Simulation summary

Within r²SCAN, orthorhombic Cu5ScO4 (Pbcn, orthorhombic) is found to have a heat of formation of -1.3 eV atom⁻¹.